Computed values

Within PBEsol ΔSCF on r2SCAN geometries, the H–vacancy complex (H_i–V_P) in GaP (charge +2, atom: Ga with 1 H at 1.63 Å and 3 P at 2.36 Å, 1.6 Å from the defect) (remark: such values missed their lab check, which had only other elements; one k-point can split like atoms by about 0.3 eV) is found to have a change in gallium 2p binding energy from its perfect-crystal value of 0.45 eV.
Within PBEsol ΔSCF on HSE06 geometries, a Ga atom (bonded to 1 O at 1.84 Å and 3 N at 1.94 Å; bonded to the added O; 1.1 Å into the Al0.25Ga0.75N from the interface at the Ga face (0001) of Al0.25Ga0.75N) at a Ga dangling bond (backed by three N) with added OH (charge 0; 0.3 Å into the amorphous Al2O3 from the interface at the Ga face (0001) of Al0.25Ga0.75N) in a stack of Al2O3/Al0.25Ga0.75N(0001) (remark: atoms' shifts narrowly missed their lab check; one small model of the interface; the glass has partly ordered) is found to have a Ga 2p core-level shift relative to the mean binding energy inside defect-free Al0.25Ga0.75N of 0.19 eV, an initial-state term of the Ga 2p XPS chemical shift, measured from the mean peak position within the Al0.25Ga0.75N layer of the defect-free model of -0.04 eV and a Ga 2p core-level shift due to final-state screening, measured from the interior average of the Al0.25Ga0.75N with the defect absent of 0.23 eV.
Within r2SCAN ΔSCF, a Ga atom (with a share of the trapped electrons; neighbours O at 1.88, 1.89 and 1.93 Å; nearest metal Ga at 2.56 Å; 1.48 Å from the defect) at an O vacancy with one H 2.8 Å away (charge -1; as H on metal; the missing O was bonded to 2 Ga and 2 Zn; the metals nearest to the vacant site are Ga at 1.5 Å, Ga at 1.6 Å, Zn at 2.5 Å, Zn at 2.8 Å and Ga at 3.6 Å) in amorphous InGaZnO4 of low density (5.24 g/cm³) (remark: not checked against measurements; a learned potential made the glass; metals trap two of the electrons, and in HSE06 such forms are almost never as stable as charge +1; without the cell's charged background, about 0.2 eV higher per unit of positive charge) is found to have a core-electron binding energy shift ΔCEBE of Ga 2p from the Ga mean in the defect-free film of -0.47 eV.
Within r2SCAN ΔSCF, a Ga atom (neighbours O at 1.81, 1.83, 1.90 and 1.93 Å; nearest metal Ga at 2.74 Å; 2.48 Å from the defect) at interstitial H (charge +1; as a hydroxyl; nearest metals Ga at 2.5 Å, Ga at 2.5 Å, Ga at 2.8 Å, Zn at 3.1 Å and Zn at 3.3 Å) in amorphous gallium-zinc oxide (5:1 Ga:Zn) (remark: not checked against measurements; a learned potential made the glass; without the cell's charged background, about 0.2 eV higher per unit of positive charge) is found to have a core-electron binding energy shift ΔCEBE of Ga 2p from the Ga mean in the defect-free film of 0.64 eV.
Within r2SCAN ΔSCF, a Ga atom (with a share of the trapped electrons; neighbours O at 1.88, 1.88 and 1.96 Å; nearest metal Zn at 2.37 Å; 1.71 Å from the defect) at an O vacancy (charge 0; the missing O was bonded to 1 Ga and 3 Zn; nearest metals Zn at 1.4 Å, Ga at 1.7 Å, Zn at 2.5 Å, Zn at 2.7 Å and Zn at 2.8 Å) in amorphous gallium-zinc oxide (1:2 Ga:Zn) (remark: not checked against measurements; a learned potential made the glass) is found to have a core-electron binding energy shift ΔCEBE of Ga 2p from the Ga mean in the defect-free film of -0.56 eV.
A Ga atom (with a share of the trapped electrons; neighbours O at 1.91, 1.93 and 1.94 Å; nearest metal Ga at 2.52 Å; 1.52 Å from the defect) at an O vacancy (charge 0; the missing O was bonded to 2 Ga and 1 Zn; nearest metals Ga at 1.5 Å, Ga at 1.6 Å, Zn at 2.7 Å, Ga at 3.0 Å and Ga at 3.5 Å) in amorphous phase of In-Ga-Zn-O with 1:4:1 cation stoichiometry was studied in HSE06 ΔSCF on r2SCAN geometries (remark: not checked against measurements; a learned potential made the glass), where its core-electron binding energy shift ΔCEBE of Ga 2p from the Ga mean in the defect-free film equals -0.08 eV.
Within r2SCAN ΔSCF, antisite Sb on the Ga sublattice in GaSb (charge 0, atom: Ga with 4 Sb at 2.65 Å, 4.4 Å from the defect) (remark: such values missed their lab check, which had only other elements; one k-point can split like atoms by about 0.3 eV) is found to have a change in gallium 2p binding energy from its perfect-crystal value of 0.07 eV, an initial-state component of the gallium 2p XPS chemical shift, referenced to the defect-free host of 0.09 eV and a final-state contribution to the Ga 2p core-level shift relative to the perfect crystal of -0.02 eV.
Within r2SCAN ΔSCF on HSE06 geometries, a Ga atom (bonded to 3 N at 2.01 to 2.03 Å; 0.0 Å from the defect's centre; 0.5 Å into the Al0.25Ga0.75N from the interface at the metal face (0001) of Al0.25Ga0.75N) at a Ga dangling bond (backed by three N) (charge 0; spin moment 1 μB; 0.5 Å into the Al0.25Ga0.75N from the interface at the metal face (0001) of Al0.25Ga0.75N) in a stack of SiO2/Al0.25Ga0.75N structure with polar interfaces (remark: atoms' shifts narrowly missed their lab check; one small model of the interface; the mean of any spin-split line) is found to have a Ga 2p core-level shift relative to the same atom in the defect-free structure of 0.06 eV.
A Ga atom (bonded to 1 Ga at 2.37 Å and 3 As at 2.48 to 2.50 Å; bonded to the added Ga; 6.3 Å into the Al0.25Ga0.75As from the interface) at Ga on As's site (charge -2; 5.0 Å into the Al0.25Ga0.75As from the interface) in a stack of epitaxial Al0.25Ga0.75As on GaAs(001) with no misfit strain relaxation was studied in r2SCAN ΔSCF on HSE06 geometries (remark: atoms' shifts narrowly missed their lab check; one small model of the interface; the alloy is an ordered stand-in), where its Ga 2p core-level shift relative to the same atom in the defect-free structure equals -1.24 eV.
A Ga atom (bonded to 4 O at 1.79 to 1.92 Å; 2.3 Å from the defect's centre; 2.0 Å into the amorphous InGa3Zn2O8 from the interface) at an O vacancy with added 2 F (charge 0; 2.4 Å into the amorphous InGa3Zn2O8 from the interface) in a stack of a-HfO2 on a-InGa3Zn2O8 was studied in PBEsol ΔSCF on HSE06 geometries (remark: atoms' shifts narrowly missed their lab check; one small model of the interface), where its ΔBE(Ga 2p) vs. the interior mean of defect-free amorphous InGa3Zn2O8 equals -0.15 eV, its Ga 2p core-level shift in the initial-state approximation, relative to the average for atoms inside the amorphous InGa3Zn2O8 in the absence of the defect equals -0.15 eV and its final-state term in ΔE_B(Ga 2p), taking the interior mean of the defect-free amorphous InGa3Zn2O8 as zero equals 0.00 eV.
A Ga atom (with a share of the trapped electrons; neighbours O at 1.89, 1.90 and 1.90 Å; nearest metal Ga at 2.45 Å; 1.54 Å from the defect) at an O vacancy holding one H (charge -1; as H on metal; the missing O was bonded to 3 Ga; nearest metals Ga at 1.5 Å, Ga at 1.7 Å, Ga at 2.0 Å, Ga at 3.1 Å and Ga at 3.3 Å) in amorphous-phase Ga2O3 was studied in r2SCAN ΔSCF (remark: not checked against measurements; a learned potential made the glass; metals trap two of the electrons; without the cell's charged background, about 0.2 eV higher per unit of positive charge), where its core-electron binding energy shift ΔCEBE of Ga 2p from the Ga mean in the defect-free film equals -0.76 eV.
Within PBEsol ΔSCF on r2SCAN geometries, the Ga–Ga complex (Ga_Zr–Ga_Zr) in monoclinic ZrO2 (charge 0, atom: Ga with 6 O at 1.88 to 2.40 Å, part of the defect) (remark: such values missed their lab check, which had only other elements) is found to have a ΔE_B(Ga 2p) relative to Ga_Zr (q = -1) of 0.01 eV.
Within HSE06 ΔSCF, a Ga atom (bonded to 1 H at 1.92 Å and 4 N at 1.96 to 2.02 Å; bonded to the added H; 5.8 Å into the Al0.25Ga0.75N from the interface at the metal face (0001) of Al0.25Ga0.75N) at interstitial H (charge -1; 5.1 Å into the Al0.25Ga0.75N from the interface at the metal face (0001) of Al0.25Ga0.75N) in a stack of Si3N4/Al0.25Ga0.75N structure with polar interfaces (remark: atoms' shifts narrowly missed their lab check; one small model of the interface) is found to have a Ga 2p core-level shift relative to the mean binding energy inside defect-free Al0.25Ga0.75N of -0.67 eV.
A Ga atom (bonded to 3 N at 1.87 to 1.89 Å; 0.0 Å from the defect's centre; 1.0 Å into the GaN from the interface) at a Ga dangling bond (backed by three N) (charge +1; 1.0 Å into the GaN from the interface) in a stack of SiO2/GaN(1-100) was studied in r2SCAN ΔSCF on HSE06 geometries (remark: atoms' shifts narrowly missed their lab check; one small model of the interface), where its Ga 2p core-level shift relative to the same atom in the defect-free structure equals 1.91 eV.
Within r2SCAN ΔSCF, a Ga atom (neighbours O at 1.81, 1.83, 1.86 and 1.88 Å; nearest metal Ga at 2.82 Å) in amorphous In-Ga oxide (In:Ga = 1:5) (defect-free, quenched sample 7) (remark: not checked against measurements; a learned potential made the glass) is found to have a core-electron binding energy shift ΔCEBE of Ga 2p from the Ga mean in the defect-free film of 0.13 eV.
Within HSE06 ΔSCF on r2SCAN geometries, a Ga atom (neighbours O at 1.91, 1.95, 2.00 and 2.06 Å; H at 1.67 Å; nearest metal Zn at 2.90 Å; 1.67 Å from the defect) at an O vacancy holding two H (charge +2; as one H on metal and a hydroxyl; the missing O was bonded to 1 In, 1 Ga and 1 Zn; nearest metals Zn at 1.9 Å, Ga at 2.1 Å, In at 2.9 Å, Ga at 3.3 Å and Ga at 3.3 Å) in amorphous phase of In-Ga-Zn-O with 1:2:1 cation stoichiometry (remark: not checked against measurements; a learned potential made the glass; without the cell's charged background, about 0.2 eV higher per unit of positive charge) is found to have a core-electron binding energy shift ΔCEBE of Ga 2p from the Ga mean in the defect-free film of 0.14 eV.
Within HSE06 ΔSCF on r2SCAN geometries, a Ga atom (with a share of the trapped electrons; neighbours O at 1.88, 1.88 and 2.00 Å; nearest metal In at 2.67 Å; 1.7 Å from the defect) at an O vacancy holding one H (charge -1; as H on metal; the missing O was bonded to 3 In and 1 Ga; nearest metals Ga at 1.7 Å, In at 1.9 Å, In at 2.4 Å, In at 2.5 Å and In at 3.6 Å) in amorphous indium-gallium oxide (3:1 In:Ga) (remark: not checked against measurements; a learned potential made the glass; it may ionize in a larger cell; metals trap two of the electrons, and in HSE06 such forms are almost never as stable as charge +1; without the cell's charged background, about 0.2 eV higher per unit of positive charge) is found to have a core-electron binding energy shift ΔCEBE of Ga 2p from the Ga mean in the defect-free film of -0.37 eV.
A Ga atom (with a share of the trapped electrons; neighbours O at 1.85, 1.92 and 1.97 Å; nearest metal Ga at 2.37 Å; 1.68 Å from the defect) at an O vacancy (charge 0; the missing O was bonded to 3 Ga; nearest metals Ga at 1.6 Å, Ga at 1.7 Å, Zn at 3.4 Å, Zn at 3.4 Å and Ga at 3.5 Å) in amorphous gallium-zinc oxide (2:1 Ga:Zn) was studied in r2SCAN ΔSCF (remark: not checked against measurements; a learned potential made the glass; includes a lasting rearrangement of the glass), where its core-electron binding energy shift ΔCEBE of Ga 2p from the Ga mean in the defect-free film equals -0.21 eV.